{"formula": "4H-SiC", "sg": "P63mc", "case": "Cl on C's site next to Ti on Si's site, 4H polytype, charge +2, spin 1/2, on the quasi-cubic site of C and the quasi-cubic site of Si, about Cs symmetry, nucleus: C with 3 Si at 1.82 to 1.85 Å and 1 Ti at 2.03 Å, 2.03 Å from the atom with the most spin, mean of 2 alike", "xc": "HSE06 hybrid DFT", "principal ¹³C hyperfine coupling constant of smallest magnitude [MHz]": -3.12, "¹³C hyperfine principal value A2 (intermediate in magnitude) [MHz]": -9.61, "largest-magnitude principal component of the carbon-13 HFC tensor [MHz]": -12.0, "core-polarization correction to the ¹³C Fermi-contact hyperfine coupling [MHz]": -1.22}
{"formula": "C", "sg": "Fd-3m, no. 227", "case": "(Ge_{C} + Be_{C}) complex, charge -1, spin 1/2, about C3v symmetry, nucleus: C with 4 C at 1.53 to 1.56 Å, 3.77 Å from the atom with the most spin, mean of 3 alike", "xc": "HSE06 hybrid DFT", "principal ¹³C hyperfine coupling constant of smallest magnitude [MHz]": 16.2, "¹³C hyperfine principal value A2 (intermediate in magnitude) [MHz]": 16.4, "largest-magnitude principal component of the carbon-13 HFC tensor [MHz]": 25.1, "core-polarization correction to the ¹³C Fermi-contact hyperfine coupling [MHz]": -1.87}